Calculated properties

otherwise Cl-terminated Si(001)-(2×1), reaction SiH2(g) → SiH2* (addition to dangling bonds; the Si atom bridges the two sites) at the two atoms of one dimer (bare Si and bare Si), periodic surface cell, 2.36 nm²
functional: rev-vdW-DF2//r2SCAN+rVV10
remark: not checked against measurements; a structure isn't fully relaxed
energy change on going from the separated reactants to the product: -3.52 eV

pair of neutral Li and Tc atoms in vacuum, lowest state identified, spin-unrestricted SCF
functional: scalar-relativistic r2SCAN
expectation value of the S² operator with the atoms 0.1 Å apart: 2.00
expectation value of the S² operator with the atoms 0.125 Å apart: 2.00
expectation value of the S² operator with the atoms 0.15 Å apart: 2.00
expectation value of the S² operator with the atoms 0.2 Å apart: 2.00
expectation value of the S² operator with the atoms 0.25 Å apart: 2.00
expectation value of the S² operator with the atoms 0.3 Å apart: 2.00

amorphous Ta₂O₅ with 4.7×10¹⁴ OH/cm², reaction [C4H9O3P]H* + MoCl5 → [C4H9O3P]MoCl4* + HCl at a full inhibitor layer of butylphosphonic acid (bound by BuPO3H2 + OH* → PC4H10O3* + H2O; 4.7 per nm²), less one molecule per cell,, supercell area 1.27 nm², p_gas = 10 Pa
functional: transition-state theory on HSE06-D3(BJ)//r2SCAN+rVV10
remark: not checked against measurements; from a constrained structure, not a true saddle; one patch of a glass that a learned potential made; the products lie above the transition state; the reference layer relaxed to a lower form; the slab has a lower form; with estimated vibrations
Arrhenius E_a of the reaction from the adsorbed state at 400 °C: 0.55 eV
log10 of the first-order rate constant for reaction of the adsorbed species, in s⁻¹, at 400 °C: 9.1
log10 of the fraction of impinging molecules that react at 400 °C: -0.1

Cl-precovered Rh(111) (7.0 Cl per nm²) with adsorbed OH, cell cross-section 1.01 nm^2
functional: r2SCAN+rVV10//rev-vdW-DF2
remark: the same calculation in rev-vdW-DF2 missed its lab check on clean surfaces; the slab's lower magnetic state isn't used
formation energy referenced to gas-phase H₂O and H₂: 0.59 eV
adsorption energy difference from the bare surface (positive if weaker): 0.77 eV

TiC (No. 225), C lattice sites left vacant at random, 6% of C sites, equivalent to 2.9 per 100 total lattice sites
functional: GGA-PBEsol
typical C–C nearest-neighbor distance: 3.02 Å
typical nearest-neighbor distance from C to Ti: 2.12 Å
typical Ti–Ti nearest-neighbor distance: 2.98 Å

nitrogen solute at the Σ9 (114)[11̄0] coincidence-site-lattice symmetric tilt boundary in bcc molybdenum, 1 solute atom per 0.84 nm²
functional: GGA-PBEsol
remark: the same calculation in r2SCAN missed its lab check
E_seg,min (from a bulk Mo interstitial site, negative if bound): -2.26 eV

monoclinic HfO₂, Mg_Hf–C_O, charge +1, at a 3-fold site of O, C1 symmetry, local vibrational mode: the only one
functional: PBEsol at r2SCAN's lattice
remark: its lab check passed, but had no case like this
harmonic frequency ω: 1000 cm-1

InGaZnO₄ (No. 10), N_O–Ga_Zn, Ga and Zn ordered in rows, charge +1, spin 1/2, on the O site with 2 Ga and 2 Zn at a mean 2.03 Å, about Cs symmetry, nucleus: Ga with 3 O at 1.86 to 1.91 Å and 1 N at 1.93 Å, part of the defect, 1.93 Å from the atom with the most spin
functional: HSE
remark: the isotropic part lacks core polarization
gallium-69 hyperfine parameter along the principal axis of weakest coupling: -119 MHz
middle principal value of A(⁶⁹Ga) by magnitude: -123 MHz
principal value of A(⁶⁹Ga) with the greatest magnitude: -125 MHz

the reaction OH* → H* + O* on Si-terminated tetragonal MoSi2(112) precovered with 14.5 O per nm², 1.24 nm² cell
functional: rev-vdW-DF2
remark: this method missed its lab check on clean surfaces' barriers; the layer has a lower arrangement that the search missed; the surface itself rearranges; counts from the reactant's rearranged layer; the top may be too high, as its layer is in a higher form than the reactant's; may include a further rebuilding of the surface
ΔE_TS relative to the clean surface (gas-phase reference for both): -0.02 eV

bare CoSi2(111), ending in a Si-Co-Si trilayer, surface Co atom (bonded to 7 Si, and to Si of the adsorbate; 0.4 Å below the adsorbate-free surface's top heavy atom) beside intact adsorbed SiH2(NEt2)2, coverage 0.91 per nm²
functional: RPBE ΔSCF on r2SCAN+rVV10 geometries
remark: its lab check passed, but had no case like this; partly dissociated, with a bond stretched by over 18%; at best metastable, as a reacted form is lower
XPS chemical shift of Co 2p3/2 from the substrate component: 0.08 eV

gas-phase dissociative ionization e⁻ + GeMeEt → GeMe⁺ + C2H5 + 2 e⁻
functional: ωB97M-V//ωB97X-D3(BJ)
remark: not checked against measurements
0 K thermochemical threshold energy: 9.44 eV

clean Cu(111), reaction Ru(EtCp)2 → Ru(EtCp)* + EtCp* (Ru(EtCp)2 = bis(ethylcyclopentadienyl)ruthenium) at a full inhibitor layer of 3-hexyne (bound by hexyne → C6H9* + ½ H2; 2.7 per nm²), supercell area 1.48 nm², p_gas = 10 Pa
functional: transition-state theory on optB88-vdW//r2SCAN+rVV10
remark: not checked against measurements; a surface atom is drawn up, over an unknown barrier; from a constrained structure, not a true saddle; with estimated vibrations
log10 of the first-order rate constant for reaction of the adsorbed species, in s⁻¹, at 250 °C: -16.8

β-Ga2O3 (C2/m), As on O's site, on the O site with 3 Ga neighbours at a mean 1.91 Å, net spin 1 μB at charge +2 and 0 μB at charge +1, in a metastable form at charge +1
functional: DD-r2SCAN
remark: one charge is never the lowest (negative U); such values missed their lab check
vertical PL energy, conduction band electron captured by the defect at q = +2: 1.46 eV
vertical absorption energy for exciting an electron from the defect at charge +1 to the conduction band: 3.80 eV

DMAS on bare Co(0001), coverage 1.19 × 10¹⁴ cm⁻², molecular state
functional: r2SCAN+rVV10
remark: partly dissociated, with a bond stretched by over 18%; at best metastable, as a reacted form is lower in r2SCAN+rVV10
minimum Si-Co distance between adsorbate Si and surface Co: 2.23 Å
minimum N-Co distance between adsorbate N and surface Co: 2.16 Å
minimum H-Co distance between adsorbate H and surface Co: 1.57 Å
largest Si-H bond length change, adsorbed minus free molecule: 0.302 Å
largest Si-N bond length change, adsorbed minus free molecule: 0.086 Å
largest C-N bond length change, adsorbed minus free molecule: 0.021 Å

α-cristobalite SiO₂ cut along the (101) plane and hydroxylated to 4.9 Q³ Si–OH groups per nm², etch step (*O)2TiF2 + HF(g) + H2O(g) → (*O)TiF3 + *OH + H2O(g) (HF breaking the Ti-O back bond, with H2O as the proton's relay; once the site has reacted with 1 HF; Ti in place of the reacting Si atom; the site also has a dative bond to *OH), supercell cross-section 1.63 nm²
functional: r2SCAN+rVV10
change in outward dipole moment per cell after the reaction step and removal of any gaseous product, relative to the surface before the step: 0.29 e Å

HfZrO4 (Pc), N on O's site, polar orthorhombic phase, Hf and Zr in alternate (001) planes, charge +2, spin 1/2, on the O site with 2 Hf and 1 Zr at a mean 2.11 Å, about C1 symmetry, nucleus: Hf with 6 O at 1.99 to 2.29 Å and 1 N at 2.10 Å, 2.1 Å from the atom with the most spin
functional: HSE
remark: the isotropic part lacks core polarization
principal component of A(¹⁷⁷Hf) with the smallest absolute value: -11.7 MHz
¹⁷⁷Hf A-tensor eigenvalue of intermediate magnitude: -16.9 MHz
largest-magnitude principal value of the ¹⁷⁷Hf hyperfine tensor: -18.3 MHz

first transition state in the aqueous cleavage of the Si-O bond of Si(CH3)(OH)2-OSiH3 (a cluster model of a low-k organosilicate) by HF with acetic acid, 3 further explicit waters, etchant at 1 mol/L, its parts already together, associative path; at this point: Si-F forms
functional: B3LYP-D4/C-PCM
length of the Si–O bond to the leaving group: 1.704 Å
imaginary-mode frequency ν_i (magnitude): 136 cm-1
length of the forming Si–F bond: 2.208 Å
angle between the incoming and leaving groups at the reaction center: 174 °

sublimation Sn3(Me)6S3(s) → Sn3(Me)6S3(g), molecular crystal, space group P21/c, Z = 8 in the primitive cell
functional: PBE0-D4//rev-vdW-DF2
remark: the same calculation in rev-vdW-DF2 missed its lab check on differences between like compounds
electronic sublimation energy (no vibrational corrections): 120.0 kJ mol⁻¹
heat of sublimation at 298 K (approximated as static energy − 2RT): 115.1 kJ mol⁻¹
van der Waals (D4) contribution to the static-lattice sublimation energy: 123.6 kJ mol⁻¹

amorphous oxide with a metal composition of In:Ga:Zn = 3:1:2, O atom (of a hydroxyl; neighbours Ga at 1.92 Å (which has 5 O), Zn at 2.07 Å (4 O), In at 2.52 Å (5 O); H at 0.992 Å; 0.99 Å from the defect) at interstitial H (charge +1; as a hydroxyl; nearest metals Zn at 2.3 Å, Ga at 2.4 Å, Zn at 2.7 Å, In at 2.8 Å and Ga at 2.9 Å), broadening = 1 eV, energy calibrated to expt. ZnO peak
functional: LAK with a full core hole on r2SCAN geometries
remark: not checked against measurements; a learned potential made the glass
O K-edge peak absorption cross section (single peak): 1.31 Mb

C at the (20-21)[1-210] symmetric tilt grain boundary in hcp Ru, interstitial, 4.18 solute atoms per nm²
functional: r2SCAN + Landauer transport
remark: this method missed its lab check on pure metals' clean boundaries; may not be converged
added area-specific resistance vs. the undoped boundary: 0.048 fΩ m²
resistance-area product: 0.514 fΩ m²
mean electron reflection probability: 43.6 %
conductance per area from the Landauer formula: 0.8480 ×10¹⁵ S/m²

(100) facet of HfF₄, reaction Hf(CH3COO)* + 3 F* → Hf vacancy + HfF3(CH3COO)(g) at a top Hf atom (originally bonded to 6 F), 1.52 nm^2 surface supercell
functional: r2SCAN+rVV10
remark: not checked against measurements
desorption energy (E_des) of the etch product: 4.52 eV

amorphous oxide with a metal composition of In:Ga:Zn = 1:1:4, O atom (bonded to 4 Zn; 3.43 Å from the defect) at an O vacancy holding one H (charge +1; as H on metal; the missing O was bonded to 1 Ga and 2 Zn; nearest metals Ga at 1.7 Å, Zn at 1.9 Å, Zn at 2.9 Å, Ga at 3.4 Å and Zn at 3.4 Å)
functional: LAK on r2SCAN geometries
remark: such values missed their lab check; a learned potential made the glass
electric quadrupole coupling constant C_Q of the O-17 nucleus: -2.15 MHz

Ir (No. 225), step edge parallel to [010] between (100) terraces, one atomic layer in height, derived from (701) without reconstruction, steps separated by terraces of width 13.4 Å
functional: r2SCAN+rVV10 on rescaled PBEsol geometries
remark: this method missed its lab check
E_step per period along the step: 513 meV
step energy per unit length: 133.3 meV/Å

amorphous Al₂O₃ surface with F at an areal density of 7.2 atoms/nm², C atom (bonded to 3 H and C) of intact adsorbed acetic acid, adsorbed at a surface density of 0.90 × 10¹⁴ per cm²
functional: r2SCAN+rVV10
remark: one small patch, and a learned potential made the glass; the surface is metastable, as it has a lower form
C–H bond length: 1.09 Å
carbon–carbon bond length: 1.49 Å
height h above the top non-H atom of the adsorbate-free slab: 2.4 Å